Computed values

Within PBEsol ΔSCF on r2SCAN+rVV10 geometries, a Cl atom (bonded to Ti, and to Ru of the surface; one of 2 alike) of intact adsorbed TiCl4 on uncovered (0001) face of ruthenium (θ = 0.99 nm⁻²) (remark: its lab check passed, but had no case like this) is found to have a core-level Cl 2p3/2 binding energy (from the Fermi level, calibrated to one measured line) of 198.54 eV.

Within HSE, wurtzite GaN with B on 8.33% of the cation sites (stress-free, one quasi-random Ga44B4N48 cell) (remark: not checked against measurements) is found to have an electromechanical coupling kt² of 0.9 %.

Randomly distributed Li_Al substitutional defects in cubic Al$_{3}$Li (space group Pm$\bar{3}$m, #221) (5.8 defects per 100 lattice sites, i.e. 8% of the Al sublattice) was studied in GGA-PBEsol, where its shortest distance from Li to the nearest Li equals 2.74 Å, its shortest distance from Li to the nearest Al equals 2.76 Å and its shortest distance from Al to the nearest Al equals 2.77 Å.

e + SiH$_{3}$O → O + SiH$_{3}$+ + 2e (dissociative ionization, gas phase) (parent molecule: siloxy radical) was studied in CCSD(T)//ωB97X-D3(BJ) (remark: not checked against measurements), where its thermochemical threshold energy at 0 K equals 12.61 eV.

A Ga atom (bonded to 4 O; 2.24 Å from the defect) at interstitial H (charge -1; as H on metal; nearest metals Zn at 1.6 Å, Ga at 2.2 Å, Ga at 2.4 Å, Ga at 2.9 Å and Ga at 3.0 Å) in Ga-Zn-O in the amorphous phase (Ga:Zn at. ratio 1:1) was studied in r²SCAN (remark: such values missed their lab check; a learned potential made the glass; usually not the lowest form at this charge; the sign means little, as η is near 1), where its quadrupole coupling C_Q of ⁷¹Ga equals -22.6 MHz and its field-gradient asymmetry η equals 0.97.

Within rev-vdW-DF2, an ordered monolayer of the phosphonic acid C12H27O3P (R-PO(OH)2 → RPO3H* + ½ H2, R = dodecyl) on pristine TiN(100) (Γ = 3.2 molecules nm⁻², 2/cell) (remark: not checked against measurements) is found to have a reaction energy per molecule (from the uncoated surface and the gas, negative if favourable) of -3.91 eV, a reaction energy per area (from the uncoated surface and the gas, negative if favourable) of -12.5 eV/nm² and a work function of the uncoated surface of 3.18 eV.

the gas-phase reaction AlH3 + H2O → AlH2(OH) + H2 was studied in ωB97M(2)//PBE0-D3(BJ) (remark: not checked against measurements), where its reaction enthalpy at 298 K equals -127.7 kJ/mol.

Within r2SCAN on r2SCAN+rVV10 geometries, one H2O molecule in porous organosilicate glass (SiCOH) with two methyl groups to three Si (modelled as Si27C18O45H54) (remark: the same calculation in r2SCAN+rVV10 missed its lab check on average over such films; the glass is a bond-switching model; in some cells one of the path's saddles is unconfirmed, so the barrier may be too low, or a lower path may be missing) is found to have a barrier to permeation (highest point of the easiest path through the glass, relative to the free gas, median over 5 cells) of -0.15 eV and a barrier to diffusion (highest point of the easiest path through the glass, relative to the lowest site, median over 5 cells) of 0.19 eV.